DFT results

| Formula | Symmetry | System | Theory | Remark | Ionization potential [eV] | measured |
|---|---|---|---|---|---|---|
| monoclinic ordered WSe₁.₅Te₀.₅ | C2/m | 2D form, 1L | HSE06@PBE | doubtful | 5.3 | - |
| trigonal ordered Mg₀.₅Hg₀.₅O | P3m1 | (112̄0) surface plane, film 5.1 angstroms in thickness | PBE | - | 5.2 | - |
| alpha-cristobalite-like carbon dioxide | P4₁2₁2 | (001) surface plane, film 12.7 angstroms in thickness | r2SCAN+D3(BJ) | - | 9.4 | - |
| monoclinic Hf₃S₅Se | Cm | 2D form, 1L | HSE06@PBE | - | 6.6 | - |
| rhombohedral ordered Ga₀.₅Al₀.₅N | R3m | (112̄0) surface plane, film 9.4 angstroms in thickness | r2SCAN+rVV10 | - | 5.9 | - |
| Ga3AsP2 | Cmc21 | (100) surface, 5.8 Å film | vdW-DF-cx | - | 5.4 | - |
| AlB2N3 | - | sheet | PBEsol | - | 5.5 | - |
| ScZnInO4 | R3m | (11-20) surface, 8.5 Å film | LDA | - | 5.7 | - |
| rhombohedral Hg₂AsI | R3m | (112̄0) surface plane, film 8.9 angstroms in thickness | LDA | - | 5.4 | - |
| CoCl2 | - | Li substituting for Co in a sheet, 14.3% Li | HSE03 | - | 8.0 | - |
| ZrTiP2Cl2 | - | sheet | PBEsol | doubtful | 6.2 | - |
| HgCdSTe | P3m1 | (11-20) surface, 8.7 Å film | PBEsol | - | 5.4 | - |
| hexagonal boron nitride | P6̄m2 | 2D form, 5-layer slab | rev-vdW-DF2 | - | 5.9 | - |
| trigonal WSSe | P3̄m1 | 2D form, 1L | HSE06@PBE | doubtful | 6.0 | - |
| BaCP2 | R-3m | (10-10) surface, 9.0 Å film | PBEsol | - | 4.5 | - |
| SnGeO4 | I-4m2 | (100) surface, 7.8 Å film | PBE | - | 6.8 | - |
| cubic magnesia | Fm3̄m | (110) surface plane, film 9.0 angstroms in thickness | PBEsol | - | 4.7 | MgO (Fm-3m): ionisation energy 9.1 eV (UPS) |
| ordered Hf₀.₅Zr₀.₅Se₂ | - | 2D form | PBE | - | 5.6 | - |
| germanium monoselenide | - | 2D form | PW91 | - | 4.5 | - |
| hexagonal diamond tin | P6₃/mmc | (0001) surface plane, hydrogen-terminated film, 3.9 Å thick | PBE | - | 5.0 | - |
| MgLa2TiO6 | R-3 | (11-20) surface, 5.6 Å film | PBEsol | - | 5.8 | - |
| monoclinic Hf₂ZrSe₆ | C2/m | 2D form, 2-layer slab | PBE0@PBE | - | 6.2 | - |
| monoclinic ordered PbSe₀.₆Te₀.₄ | C2/m | (100) surface plane, film 19.4 angstroms in thickness | PW91 | - | 4.7 | - |
| SnBiSbTe4 | R-3m | sheet, 2 layers | LAK | - | 4.7 | - |
| Bi2Te2S | R-3m | sheet, 3 layers | PBE+D3(BJ) | - | 5.0 | - |
| thortveitite-type yttrium pyrosilicate | - | (110) surface plane, film 16.3 angstroms in thickness | r²SCAN | - | 6.5 | - |
| zircon (ZrSiO₄) | - | (110) surface plane, film 7.0 angstroms in thickness | r²SCAN | - | 8.1 | - |
| monoclinic Ge₂BiSb₃Te₈ | Pm | 2D form, 1L | rev-vdW-DF2 | doubtful | 5.3 | - |
| t-hafnia | - | (100) surface plane, film 5.3 angstroms in thickness | revPBE | - | 4.4 | - |
| trigonal Cd₂PCl | P3m1 | (112̄0) surface plane, film 8.6 angstroms in thickness | PBEsol | - | 5.3 | - |
| orthorhombic HfSnO₄ | Cmmm | (100) surface plane, film 10.3 angstroms in thickness | HSE06@PBE | - | 8.5 | - |
| Ge2Sb4SeTe7 | Cm | sheet, 1 layer | rev-vdW-DF2 | doubtful | 4.8 | - |